Calculated properties

crystal	space group	system	functional	remark	result
gallium zinc oxide (amorphous, 5 Ga per 1 Zn)	-	O atom (bonded to 3 Ga and 1 Zn; to 2 Ga and 1 Zn without the defect; 2.51 Å from the defect) at an O vacancy (charge +2; the missing O was bonded to 3 Ga; nearest metals Ga at 1.9 Å, Ga at 2.8 Å, Ga at 2.9 Å, Ga at 3.1 Å and Ga at 3.6 Å)	HSE06 on r²SCAN geometries	such values missed their lab check; a learned potential made the glass; includes a lasting rearrangement of the glass	¹⁷O NMR quadrupolar coupling parameter C_Q 3.12 MHz
indium gallium oxide (amorphous, 3 In per 1 Ga)	-	O atom (neighbours Ga at 1.85 Å (which has 5 O), In at 2.11 Å (6 O), In at 2.21 Å (7 O), In at 2.26 Å (5 O)), quenched structure 8, no defects	HSE06 ΔSCF on r²SCAN geometries	not checked against measurements; a learned potential made the glass	O 1s binding energy relative to the average for oxygen in the defect-free film 0.28 eV
the gas-phase oxidative addition NiCl2 + SiHCl3 → NiH(SiCl3)Cl2	-	-	PBE0-D3(BJ) on a saddle from the learned potential OrbMol-v2	not checked against measurements; DFT didn't confirm this saddle; a far lower saddle may exist	transition-state electronic energy relative to the separated reactants (quintet path, step 1 of 2) 447.4 kJ/mol; transition-state electronic energy relative to the separated reactants (quintet path, step 2 of 2) 391.3 kJ/mol
monoclinic zirconium(IV) oxide	P2_1/c	substitutional Al impurity at the Zr site adjacent to a substitutional N impurity at the O site (Al_Zr–N_O), charge -1, spin 1/2, on the O site with 3 Zr at a mean 2.09 Å, about C1 symmetry, nucleus: O with 1 Al at 1.86 Å and 2 Zr at 2.02 to 2.14 Å, 2.76 Å from the atom with the most spin	r²SCAN on HSE06 geometries	this charge is never the stable one	¹⁷O nuclear quadrupole coupling e²Qq/h -0.76 MHz; ∫(ρ↑ − ρ↓) dV over the atom's Voronoi cell 0.017 electrons
an intermediate of the gas-phase ligand exchange NiCp(NO) + Al(CH3)3 → Ni(CH3)(NO) + Al(CH3)2Cp	-	singlet, with both the old and the new bonds	r²SCAN-D4//ωB97X-D3(BJ)	not checked against measurements; spin-contaminated	enthalpy change from the free reactants at 298 K 26.5 kJ/mol
amorphous In-Ga-Zn oxide (In:Ga:Zn = 2:1:2)	-	O atom (bonded to 1 In and 3 Zn; 3.57 Å from the defect) at interstitial H (charge -1; as H on metal; nearest metals Zn at 1.6 Å, Ga at 2.9 Å, In at 3.0 Å, Zn at 3.0 Å and In at 3.5 Å)	r2SCAN	not checked against measurements; a learned potential made the glass; usually not the lowest form at this charge; without the cell's charged background, about 0.2 eV higher per unit of positive charge; with the core hole its sign may differ	O 1s binding energy shift without final-state effects, relative to the O average in the defect-free film -0.02 eV; initial-state O 1s core-level shift (CLS) from the same atom's binding energy in the pristine structure 0.13 eV
reaction TiCpCl3* → TiCpCl2* + Cl* on Al-terminated Al3Ti(110) precovered with 7.1 CH3 per nm²	-	supercell area of 1.4 nm²	RPBE//rev-vdW-DF2	an adsorbed state may be short-lived; the layer has a lower arrangement that the search missed; the saddle has no imaginary mode on a rigid slab; the program warned about an electronic state; the search may have missed a lower arrangement of the layer; the layer is metastable; the reactant is unbound in this method, so this means little	barrier height from the adsorbed reactant to the transition state 1.60 eV
gas-phase reaction InF3(py) → InF3 + pyridine	-	py: pyridine	a collision-limit estimate on ωB97M(2)//PBE0-D3(BJ)	not checked against measurements	log10 of the upper limit to the high-pressure-limit rate constant (s⁻¹) at 200 °C 0.5; log10 of the upper limit to the high-pressure-limit rate constant (s⁻¹) at 300 °C 3.5; log10 of the upper limit to the high-pressure-limit rate constant (s⁻¹) at 400 °C 5.6
Si(100)-(2×1), with one H on each dimer atom	-	C atom (in C5H7CuO2; bonded to 3 H and C; one of 2 alike) of the adsorbed product of the step Si-H* + Cu(acac)2 → Si-Cu(acac)* + Hacac, coverage 0.85 per nm²	PBEsol ΔSCF on r²SCAN+rVV10 geometries	not checked against measurements; the product may have lower forms	carbon 1s core-electron binding energy shift (ΔCEBE) from C bonded to 4 H in gaseous CH4 -1.19 eV
surface reaction (CH3)2NNH2(ad) → CH3N(CH2)NH2(ad) + H(ad) on ethylbenzene-modified Mo(110) (1.7 molecules nm⁻²)	-	1.75 nm² cell, PhEt: ethylbenzene	rev-vdW-DF2	this method missed its lab check on clean surfaces' barriers; the search may have missed a lower arrangement of the layer; the clean surface's cell may differ in width	ΔETS relative to the clean surface (gas-phase reference for both) 0.32 eV
the gas-phase ligand exchange AlH(CH3)2 + BBr3 → AlH(CH3)Br + BBr2CH3	-	-	transition-state theory with Eckart tunneling on ωB97M-V//ωB97X-D3(BJ)	not checked against measurements; overstated, as the saddle lies below the reactants	log10 of the fraction of collisions leading to reaction at 100 °C (high-pressure limit) -6.7; log10 of the fraction of collisions leading to reaction at 200 °C (high-pressure limit) -6.5; log10 of the fraction of collisions leading to reaction at 300 °C (high-pressure limit) -6.3; log10 of the fraction of collisions leading to reaction at 400 °C (high-pressure limit) -6.1
non-crystalline In–Ga–Zn oxide with [In]:[Ga]:[Zn] = 3:2:1	-	O atom (bonded to 2 In and 1 Zn; 3.11 Å from the defect) at an O vacancy with two H 2.1 and 4.1 Å away (charge +2; as one H on metal and a hydroxyl; the missing O was bonded to 1 In and 2 Ga; the metals nearest to the vacant site are Ga at 2.4 Å, In at 2.5 Å, Ga at 2.6 Å, In at 3.2 Å and In at 3.3 Å)	r2SCAN	such values missed their lab check; a learned potential made the glass	¹⁷O NMR quadrupolar coupling parameter C_Q 5.20 MHz; EFG tensor asymmetry 0.51
gaseous GeCl2(OiPr)	-	name: dichloro(isopropoxo)germanium	G0W0@ωB97X-D3(BJ)//ωB97X-D3(BJ)	not checked against measurements	IE of occupied level 25, numbered from the top with degenerate levels merged 24.9 eV; IE of occupied level 26, numbered from the top with degenerate levels merged 25.5 eV; IE of occupied level 27, numbered from the top with degenerate levels merged 31.1 eV
uncovered (-111) face of HfO2 in the monoclinic phase	-	recoil ejection of O from the surface, outermost O held by 2 O-Hf bonds to the surface, knocked at 50° to the outward normal with a random open azimuth, 16.11 eV recoil, single trajectory, 1.31 nm² slab cell, 0 K	r²SCAN molecular dynamics	-	peak restoring force on O 4.92 eV/Å; outward z-displacement of O at max. force 0.51 Å; θ_exit (from the surface normal, as the O comes clear) 68 °; in-plane Ek of the O recoil as it escapes the surface 5.06 eV; kinetic energy of the substrate when O clears the surface 0.48 eV; maximum atomic displacement in the slab as the O atom clears the surface 0.34 Å
the gas-phase dissociative ionization e⁻ + TiH(iPr)3 → TiH(iPr)2 + iPr⁺ + 2 e⁻	-	-	PBE0-D3(BJ)//ωB97X-D3(BJ)	not checked against measurements	thermodynamic threshold (T = 0 K) 9.55 eV
adsorbed SiH2I2 on the silicon-terminated (111) surface of NiSi2 already bearing 1.7 PF3 per square nanometer	-	supercell area of 1.15 nm²	rev-vdW-DF2	an adsorbed state may be short-lived	net atoms-in-molecules (AIM) charge of the adsorbate 0.00 e; adsorbate-induced work function change -0.03 eV; top harmonic vibrational frequency of the adsorbed species 2180 cm^-1